Within r2SCAN+rVV10, Ag2MgSiTe4 (I-4, tetragonal) is found to have a net magnetization of 0.00 μB per atom. K3Ta(O2)4 (I-42m) was studied in r²SCAN, where its net magnetization equals 0.00 μB per atom. the Pr-Co-Al compound PrCoAl$_{4}$ (No. 51) was studied in r²SCAN (remark: 4f moments left out), where its net magnetization equals 0.00 μB per atom. the manganese cobalt boride Mn$_{3}$CoB$_{4}$ (No. 6) was studied in r²SCAN, where its net magnetization equals 0.84 μB per atom. Ag7Te2Se2 (Cm) was studied in r²SCAN, where its net magnetization equals 0.00 μB per atom. Within r2SCANh, the calcium cadmium beryllium oxide CaCd$_{7}$Be$_{8}$O$_{16}$ (No. 82) is found to have a net magnetization of 0.00 μB per atom. Within r²SCAN, ZrTaN3 (Ibca) is found to have a net magnetization of 0.00 μB per atom. the magnesium mercury selenide MgHg$_{3}$Se$_{4}$ (No. 215) was studied in r2SCAN+rVV10, where its net magnetization equals 0.00 μB per atom. Within r²SCAN, RuPt7 (Fm-3m) is found to have a net magnetization of 0.00 μB per atom. the hafnium zirconium carbide Hf$_{2}$Zr$_{2}$C$_{3}$ (No. 15) was studied in r²SCAN, where its net magnetization equals 0.00 μB per atom. Within r²SCAN, the Ni-Pt-Sn compound Ni$_{5}$Pt$_{6}$Sn (No. 71) is found to have a net magnetization of 0.48 μB per atom. Within r²SCAN, the cadmium ruthenium oxide Cd$_{2}$Ru$_{3}$O$_{8}$ (No. 12) is found to have a net magnetization of 0.00 μB per atom. Within r²SCAN, the erbium tantalum nitride ErTa$_{2}$N$_{4}$ (No. 62) (remark: 4f moments left out) is found to have a net magnetization of 0.00 μB per atom. Within r2SCANh, the silver bismuth rhodium sulfide Ag$_{8}$BiRh$_{7}$S$_{16}$ (No. 8) is found to have a net magnetization of 0.00 μB per atom. Within r2SCAN+rVV10, Ag$_{8}$Hg$_{16}$PdIn$_{7}$Se$_{32}$ (No. 1) is found to have a net magnetization of 0.00 μB per atom. the Tb-Ag-Pb compound TbAgPb (No. 186) was studied in r²SCAN (remark: 4f moments left out), where its net magnetization equals 0.00 μB per atom. baddeleyite-type NbON (P21/c) was studied in r²SCAN, where its net magnetization equals 0.00 μB per atom. KLaSiSe$_{4}$ (No. 4) was studied in r2SCAN+rVV10, where its net magnetization equals 0.00 μB per atom. the Mg-Au-Ga compound Mg$_{3}$AuGa$_{3}$ (No. 12) was studied in r²SCAN, where its net magnetization equals 0.00 μB per atom. the barium strontium calcium oxide Ba$_{7}$Sr$_{8}$CaO$_{16}$ (No. 166) was studied in r2SCAN0, where its net magnetization equals 0.00 μB per atom. brannerite-type MnV2O6 (C2/m) was studied in r2SCAN+U (remark: the magnetic order is undecided), where its net magnetization equals 0.56 μB per atom. Zr$_{2}$GeSiTe$_{2}$ (No. 115) was studied in r2SCAN+rVV10, where its net magnetization equals 0.00 μB per atom. Within r²SCAN, the Mo-Pd compound Mo$_{3}$Pd$_{5}$ (No. 25) is found to have a net magnetization of 0.00 μB per atom. Within r²SCAN, the sodium zinc germanide NaZnGe (No. 187) is found to have a net magnetization of 0.00 μB per atom. Within r²SCAN, the Gd-Mg-Cd compound Gd$_{2}$Mg$_{3}$Cd (No. 194) (remark: the magnetic order is undecided) is found to have a net magnetization of 2.82 μB per atom. TbNi4As2 (P42/mnm, tetragonal) was studied in r²SCAN (remark: 4f moments left out), where its net magnetization equals 0.00 μB per atom. the yttrium indium oxide Y$_{3}$InO$_{6}$ (No. 148) was studied in r2SCAN+rVV10, where its net magnetization equals 0.00 μB per atom. Within r²SCAN, the titanium tantalum carbide TiTaC (No. 12) is found to have a net magnetization of 0.00 μB per atom. the titanium vanadium oxide Ti$_{2}$VO$_{5}$ (No. 15) was studied in r²SCAN, where its net magnetization equals 0.00 μB per atom. Ti2Sn (P-62m) was studied in r²SCAN (remark: the magnetic order is undecided), where its net magnetization equals 0.00 μB per atom. the hafnium molybdenum carbide Hf$_{2}$Mo$_{2}$C$_{3}$ (No. 12) was studied in r²SCAN, where its net magnetization equals 0.00 μB per atom. Within r²SCAN, the zinc beryllium telluride ZnBe$_{3}$Te$_{4}$ (No. 215) is found to have a net magnetization of 0.00 μB per atom.